[r²SCAN with spin-orbit coupling] Ga2S6SiSn (P1): spin splitting at the top of the valence band with the r2SCAN meta-GGA = 1 meV, valence-band-edge Rashba constant calculated with r²SCAN = 0.03 eV Å, r2SCAN spin splitting at the conduction band minimum = 83 meV, valley splitting at the valence band maximum (r2SCAN) = 0.000 meV
[isotropic Eliashberg theory in r²SCAN] C11b HfPd2: r2SCAN-based critical temperature within the isotropic Migdal–Eliashberg formalism = 0.0 K